Calculated properties

[HSE06-D3(BJ)//r2SCAN+rVV10] amorphous SiO₂ surface with an OH density of 4.1 nm⁻², etch step (*O)2Si(OH)2 + HF(g) → (*O)2SiF(OH) + H2O(g) (HF replacing OH), initial Si site coordination: 4 O at 1.60/1.63/1.64/1.64 Å, A_cell = 1.45 nm² (remark: not checked against measurements; one patch of a glass that a learned potential made; one site of one small amorphous model; the surface is metastable, as it has a lower form): adsorption energy E_ads prior to reaction, with negative values for exothermic adsorption = -0.56 eV, ΔE_r from isolated reactants to desorbed products = -0.19 eV, ΔE (separated reactants → separated products, best site) = -0.27 eV, reaction energy before product desorption, relative to the separated reactants = -0.25 eV, energy change on desorption of the gaseous product = 0.06 eV